{"formula": "low-density amorphous structure of InGaZnO4 at 5.53 grams per cubic centimetre", "case": "Ga atom (bonded to 4 O at 1.82 to 1.87 Å) (the 2nd highest in coupling of 3 such), defect-free, melt-quenched sample 1", "xc": "HSE06 on r²SCAN geometries", "remark": "such values missed their lab check; a learned potential made the glass", "C_Q (e²qQ/h) of ⁷¹Ga [MHz]": 13.1}